Compound & Symmetry & System & Method & Remark & Result \\
\hline
non-crystalline Al$_2$O$_3$ with 7.2 surface OH groups per square nanometer & - & bis(tert-butylimido)bis(dimethylamido)molybdenum adsorbed on a full inhibitor layer of (dimethylamino)trimethylsilane (bound by SiMe3(NMe2) + H* → SiC3H9* + C2H7N; 2.7 per nm²), 1.11 nm² cell, gas at 10 Pa & transition-state theory on rev-vdW-DF2//r2SCAN+rVV10 & not checked against measurements; crowded by its periodic images; one patch of a glass that a learned potential made; the slab has a lower form; with estimated vibrations & log10(θ) at adsorption-desorption equilibrium for the intact molecule, 250 °C, reactions ignored -8.9 \\
substitutional Cl at the O site in a-InGaZnO with In:Ga:Zn = 3:1:1 & - & - & HSE06 & a learned potential made the glass; not checked against measurements & RMS deviation of the O vacancy filling reaction energy from its site average (source ½Cl$_2$, q = 0 unfilled and +1 filled, electron chemical potential at the CBM) 0.62 eV; RMS deviation of the O vacancy filling reaction energy from its site average (source ½Cl$_2$, q = +2 unfilled and +1 filled, electron chemical potential at the CBM) 0.57 eV \\
wurtzite ZnO & P6$_3$mc & magnesium incorporated on the zinc sublattice, neutral & HSE06 (partly with r2SCAN force constants) + T-matrix & not checked against measurements & resonant frequency of phonon–defect scattering 5.6 THz \\
clean (0001) surface of ruthenium & - & Mo atom (in F5Mo; bonded to 5 F, and to Ru of the surface) of the adsorbed product of the step MoF6 → MoF5* + F*, coverage 0.99 per nm² & RPBE ΔSCF on r2SCAN+rVV10 geometries & not checked against measurements; the product may have lower forms; less sure for a transition metal in a compound & shift in Mo 3d5/2 core ionisation energy (binding energy plus adsorbate-free surface work function) relative to molybdenum attached to 6 F in MoF$_6$ gas -8.19 eV \\
InGaZnO4 & P2/m & Mg on Zn's site next to Sn on Ga's site, Ga and Zn ordered in rows, charge +1, atom: Mg with 5 O at 1.94 to 2.22 Å, part of the defect & PBEsol ΔSCF on r2SCAN geometries & such values missed their lab check, which had only other elements; the frozen core may make Mg's shifts 10 to 20% too large & ΔE$_B$(Mg 2p) relative to Mg_Zn (q = 0) 0.31 eV \\
gas-phase reaction InMe2(iBu) → InMe2 + iBu & - & - & PBE0-D3(BJ) & - & length of the In-C bond to the dissociating ligand before dissociation 2.180 Å; total bond order to the leaving ligand (Wiberg-Mayer analysis) 0.83; relaxed stretching force constant of the bond being broken 173 N/m; q$_{Bader}$(leaving ligand) in the reactant -0.38 e; unrelaxed electronic dissociation energy 289 kJ mol⁻¹ \\
the reaction H2O* + I* → HI* + OH* on Ru/Si-terminated CsCl-type RuSi(110) & - & - & r2SCAN+rVV10//rev-vdW-DF2 & the same calculation in rev-vdW-DF2 missed its lab check & activation barrier with respect to the separately adsorbed reactants 1.28 eV \\
BF adsorbed on Mo(110) & - & - & optB88-vdW//rev-vdW-DF2 & the same calculation in rev-vdW-DF2 missed its lab check & ΔE$_f$ (vs. BH$_3$(g), HF(g), H$_2$(g)) -2.57 eV \\
rupture of the Si–O bond of Si(OSiH$_3$)$_3$-OH (a molecular model of SiO$_2$) on attack by acetic acid in water & - & 3 further explicit waters, etchant at 1 mol/L, associative path & ωB97M-V/SMD//B3LYP-D4 & this method missed its lab check & free energy of the pre-reaction complex with respect to the isolated reactants at 25 °C 14.9 kJ mol⁻¹; Gibbs free energy difference ΔG at 25 °C of transition state 1 (Si-O formation accompanied by H transfer) with respect to the sum of the isolated reactants 64.5 kJ mol⁻¹; G(adduct intermediate) − G(separated reactants) at 25 °C 53.6 kJ mol⁻¹; ΔG‡(TS2) with respect to the separated reactants for Si–O bond scission at 25 °C 62.8 kJ mol⁻¹; relative free energy of the product complex (PC) at 25 °C, with the sum of the isolated reactants set to zero 42.6 kJ mol⁻¹ \\
zincblende SiGe & - & vacancy on the silicon sublattice, an ordered alloy, charge -3, spin 1/2, about C2v symmetry, nucleus: Ge with 4 Si at 2.41 to 2.43 Å, 4.18 Å from the atom with the most spin, mean of 2 alike & HSE06 & - & Voronoi spin population of the atom 0.030 electrons; site-projected net spin of s character (PAW sphere) 0.003 electrons; N$_p$↑ − N$_p$↓ in the atom's PAW sphere 0.015 electrons; d-orbital spin population in the atom's PAW sphere 0.001 electrons \\
oxygen vacancy near the Al$_2$O$_3$/Al$_{0.25}$Ga$_{0.75}$N(0001) interface & - & 1.1 Å into the amorphous Al2O3 from interface 1, the Ga face, (0001), of Al0.25Ga0.75N against Al2O3, total charge +1, reaction: H in the O vacancy → the vacancy + H on a nearby anion & r2SCAN & one path at one site in one model; not checked against measurements & forward reaction barrier 2.38 eV \\
bare W(110) vs. amorphous Si$_3$N$_4$, NH$_2$ and NH densities 4.3 and 4.3 nm⁻² & - & initial uptake of dichlorobis(cyclopentadienyl)hafnium after the inhibitor acetic acid (100 Pa; a layer with a one-molecule gap in each cell wherever it stays), precursor at 10 Pa & transition-state theory on r2SCAN+rVV10 (no better than guessing on published processes) & this method missed its lab check on sticking probabilities; first steps on ideal surfaces, not a film's selectivity; one patch of a glass that a learned potential made; the limits are for a further step that takes 1 s or no time; the reference surface relaxed to a lower form; the slab has a lower form; this approach missed its lab check on selectivity; uptake on Si3N4 may be too low; uptake on W(110) is rough & lower bound on log10 of the ratio of uptake rates, W(110) to Si$_3$N$_4$, at 150 °C 3.2; lower bound on log10 of the ratio of uptake rates, W(110) to Si$_3$N$_4$, at 250 °C 0.4; lower bound on log10 of the ratio of uptake rates, W(110) to Si$_3$N$_4$, at 350 °C 0.3; upper bound on log10 of the uptake-rate ratio, W(110) to Si$_3$N$_4$, at 150 °C 7.5; upper bound on log10 of the uptake-rate ratio, W(110) to Si$_3$N$_4$, at 250 °C 6.4; upper bound on log10 of the uptake-rate ratio, W(110) to Si$_3$N$_4$, at 350 °C 5.5 \\
tantalum–(CH$_3$)$_3$CN fragment on the Si-terminated TaSi$_2$(10$\bar{1}$2) surface & - & - & rev-vdW-DF2 & - & shortest adsorbate-to-substrate Ta–Si bond distance 2.47 Å; shortest adsorbate-surface Ta-Ta bond length 3.03 Å; shortest adsorbate-to-substrate N–Si bond distance 1.77 Å; shortest adsorbate-to-substrate N–Ta bond distance 2.34 Å; longest C–C bond in the adsorbed species 1.54 Å; internal Ta-C bond length of the adsorbate 2.59 Å \\
amorphous InGaO_x (In/Ga = 2/1) & - & In atom (bonded to 6 O; 3.86 Å from the defect) at an O vacancy holding one H (charge +1; as H on metal; the missing O was bonded to 2 In and 1 Ga; nearest metals In at 1.9 Å, In at 2.1 Å, Ga at 2.6 Å, Ga at 3.1 Å and Ga at 3.3 Å) & HSE06 on r2SCAN geometries & such values missed their lab check, which had only other elements; a learned potential made the glass; the sign means little, as η is near 1 & ¹¹⁵In C_Q -81 MHz \\
Rh & Fm$\bar{3}$m & hydrogen atoms inserted at random interstitial positions, 12.0 per 100 lattice sites & PBEsol & - & ρ$_{calc}$ 12.4 g/cm³; volume dilatation referred to a perfect lattice of as many sites (uncertain by no less than 0.5 percentage points) 2.2 % \\
SiCl$_2$–NiSi(010) adsorption system (nickel/silicon surface termination, Miller indices in the b < a < c setting) & - & - & detailed balance with unit sticking on rev-vdW-DF2 & this method missed its lab check on binding energies & log10 of the desorption rate constant in s⁻¹ at 200 °C -10.0; log10 of the desorption rate constant in s⁻¹ at 300 °C -5.3; log10 of the desorption rate constant in s⁻¹ at 400 °C -2.0 \\